Computed values

According to r2SCAN meta-GGA, CaY2ZrO6 (space group R3) has an elastic modulus c<sub>15</sub> of 6.7 GPa.
At the r2SCAN meta-GGA level, TaMoC (space group C2/m, No. 12) shows a 400–700 nm absorption cross section per volume of a sphere in water in the small-particle limit of 12 μm²/μm³ and a 700–1350 nm absorption cross section per volume of a sphere in water in the small-particle limit of 4.2 μm²/μm³.